Simulation summary

the (110) Mn₂WSi surface [Fm3̄m, #225] (4.1 Å thick film) was studied in HISS (remark: doubtful: it includes the strain energy of another functional's geometry), where its surface energy equals 1.43 J/m2.

the (100) NbTiGe surface [P4/nmm, #129] (10.8 Å thick film) was studied in vdW-DF3-opt2 (remark: doubtful: it includes the strain energy of another functional's geometry), where its surface energy equals 2.38 J/m2.

Within HSE06, the (100) surface of AgAl3 [P4/nmm] (12.9 Å film) (remark: doubtful: it includes the strain energy of another functional's geometry) is found to have a surface energy of 0.98 J/m2.

Within MS-B86bl, the (10-10) surface of HfN [P63/mmc] (13.5 Å film) (remark: doubtful: it includes the strain energy of another functional's geometry) is found to have a surface energy of 2.09 J/m2.

Within PET-MAD-S 1.6 (machine-learned potential), the (100) AuPdSrSi₂ surface [I4̄m2, #119] (4.3 Å thick film) is found to have a surface energy of 0.95 J/m2.

the (112̄0) Sn₂Pt₄YCa surface [P6̄m2, #187] (4.5 Å thick film) was studied in HISS (remark: doubtful: it includes the strain energy of another functional's geometry), where its surface energy equals 1.21 J/m2.

Within PET-OMat-S (machine-learned potential), the (010) PdCsBr₃ surface [C2/m, #12] (10.7 Å thick film) is found to have a surface energy of 0.03 J/m2.

the (010) Sn₅Sr surface [Immm, #71] (10.4 Å thick film) was studied in PBEsol, where its surface energy equals 0.67 J/m2.